PtNiGa in C2/m, No. 12 was studied in r2SCAN meta-GGA, where its formation energy equals -0.49 eV atom⁻¹.
Within DFT (PBEsol), Rb₂IBrF₂ in Cmcm, No. 63 is found to have a formation energy of -1.90 eV atom⁻¹.
Within PET-MAD-S 1.6 (machine-learned potential), Ba₅Mg in P4/mmm, No. 123 is found to have a formation energy of 0.00 eV atom⁻¹.
Cs₄Ag₂PAs in Amm2, No. 38 was studied in HSE06 hybrid DFT, where its formation energy equals -0.37 eV atom⁻¹.
La₂RhCo₃As₄ in P-4m2, No. 115 was studied in DFT-LDA (remark: doubtful: it includes the strain energy of another functional's geometry), where its formation energy equals -0.90 eV atom⁻¹.
Within r2SCAN+SOC, NaLuSe₂ in R-3m, No. 166 is found to have a formation energy of -1.93 eV atom⁻¹.
Within vdW-DF-C09, Zr₃Nb₂N₅ in C2/m, No. 12 (remark: doubtful: it includes the strain energy of another functional's geometry) is found to have a formation energy of -1.94 eV atom⁻¹.
Ba₈Zn₄N₄SbAs₂P in Cm, No. 8 was studied in DFT (PBEsol), where its formation energy equals -0.79 eV atom⁻¹.